1. Nb$_{2}$AlScO$_{8}$ (space group Cm), lattice fixed to that of LuAlNb$_{2}$O$_{8}$: GGA-PBE theoretical band gap 3.4 eV
2. RuCaBaO$_{4}$ (space group I4mm): GGA-PBE (remark: doubtful: it includes the strain energy of another functional's geometry) energy of formation -2.0 eV/atom
3. Mo$_{3}$NbAs$_{4}$ (space group Pm): GGA-PBEsol density of states within about 0.2 eV of the Fermi level 0.588 states/eV per atom
4. CoCu2 (space group Fm-3m): GGA-PBE lowest optical phonon at the zone centre (negative if imaginary) 173.4 cm⁻¹